First-principles data

[LAK on r2SCAN geometries] amorphous InGaZnO4, O atom (bonded to 1 In and 2 Ga; 3.01 Å from the defect) at an O vacancy (charge 0; the missing O was bonded to 3 In and 1 Ga; nearest metals In at 1.5 Å, In at 2.1 Å, Ga at 2.5 Å, In at 2.8 Å and Ga at 3.5 Å) (remark: such values missed their lab check; a learned potential made the glass): ¹⁷O quadrupole coupling C_Q (eQV_zz/h) = 4.81 MHz